DFT results

1. a-GaZnO (Ga:Zn = 2:1), Ga atom (with a share of the trapped electrons; neighbours O at 1.94, 1.94 and 2.23 Å; H at 1.76 Å; nearest metal Ga at 2.50 Å; 1.74 Å from the defect) at an O vacancy with one H 3.0 Å away (charge -1; as H on metal; the missing O was bonded to 2 Ga and 2 Zn; the metals nearest to the vacant site are Ga at 1.1 Å, Ga at 1.7 Å, Zn at 2.5 Å, Ga at 3.2 Å and Zn at 3.4 Å): LAK ΔSCF on r2SCAN geometries (remark: not checked against measurements; a learned potential made the glass; metals trap two of the electrons; includes a lasting rearrangement of the glass; without the cell's charged background, about 0.2 eV higher per unit of positive charge) Ga 2p binding energy relative to the average for gallium in the defect-free film -0.43 eV